First-principles data

Formula & System & Method & Remark & Result \\
\hline
an As dangling bond (backed by one Al, one Ga and one In) with added SH near the interface of Al2O3 on As-terminated In0.5Ga0.5As(001) & 1.1 Å into the In0.5Ga0.5As from interface 1, the upper As-terminated (001) face of In0.5Ga0.5As against Al2O3 & hybrid DFT (HSE06) & one site in one model; shallow levels aren't counted; a lower structure may be missing; the passivant doesn't stay bonded at the defect; the defect moves or rebonds away from this site & stable charge across the gap of In0.5Ga0.5As 0.00 e \\
a free-standing (001) film of 6 cation layers cut from monoclinic (P21/c) HfO2 & 2×1 cell, bare, doped with 2 Nd for Hf and 1 O vacancy per 53 Å² cell, dopants in the outermost cation layer & LDA on r2SCAN+rVV10 geometries & the same calculation in r2SCAN+rVV10 missed its lab check; includes a lasting rearrangement of the host; the doped film is only metastable with the dopants in the middle & segregation energy from the film's middle (negative if favorable) -1.664 eV per Nd \\
hydroxylated m-HfO2(-111) with 2.3 terminal OH, 2.3 bridging OH and 2.3 H2O per nm² & S atom (bonded to H and C, and to Hf of the surface) of intact adsorbed EtSH, adsorbed at an areal density of 0.76/nm² & PBEsol ΔSCF on r2SCAN+rVV10 geometries & its lab check passed, but had no case like this & core-level S 2p3/2 binding energy (from the vacuum level of the adsorbate-free surface, calibrated to one measured line) 168.67 eV \\
a-In–Ga–Zn–O with cation ratio In:Ga:Zn = 3:2:1 & In atom (bonded to 6 O; 3.54 Å from the defect) at an O vacancy holding one H (charge -1; as H on metal; the missing O was bonded to 1 In, 1 Ga and 1 Zn; nearest metals In at 1.9 Å, Ga at 2.0 Å, Zn at 2.4 Å, In at 2.5 Å and Ga at 3.0 Å) & LAK on r2SCAN geometries & such values missed their lab check, which had only other elements; a learned potential made the glass; it may ionize in a larger cell; metals trap two of the electrons, and in HSE06 such forms are almost never as stable as charge +1; includes a lasting rearrangement of the glass & quadrupole coupling C_Q of ¹¹⁵In -107 MHz \\